DFT results

Compound; Symmetry; Case; Method; Remark; Highest power factor over relaxation time (300 K) [×10¹⁰ W/(m K² s)]; Highest power factor over relaxation time (600 K) [×10¹⁰ W/(m K² s)]; Highest power factor over relaxation time (900 K) [×10¹⁰ W/(m K² s)]
BaMo₂O₅(SeO₃)₂; Cmc2₁, no. 36; mobile electrons; HSE06 with spin–orbit coupling; -; 5.3; 6.3; 5.5
La₃YZr₄O₁₄; R3̄m, no. 166; holes; r2SCAN with spin–orbit coupling; -; 26; 30; 28
AlV₃O₉; C2/c, no. 15; mobile electrons; HSE06 with spin–orbit coupling; The electrons are so heavy that they may hop rather than move in bands, which the calculation assumes; 6.2; 7.9; 8.3
BaSr2Te3; P-3m1; electrons; r2SCAN with spin–orbit coupling; -; 10; 28; 48